Calculated properties

crystal	symmetry	system	theory	remark	A$_{iso}$(²⁹Si) [MHz]	²⁹Si anisotropic hyperfine parameter b (with A∥ = a + 2b) [MHz]
diamond cubic silicon	Fd$\bar{3}$m	complex of the H interstitial and the Fe interstitial, charge +1, spin 1, about Cs symmetry, nucleus: Si with 1 H at 1.64 Å, 4 Si at 2.36 to 2.55 Å and 1 Fe at 2.44 Å, 2.44 Å from the atom with the most spin	HSE06	the isotropic part lacks core polarization	24.1	-2.70